DFT results

1. C4 Ca1 Fe3 O12 (space group R3, rhombohedral): r²SCAN+U (remark: without LO-TO splitting) highest optical phonon frequency at Γ 1489 1/cm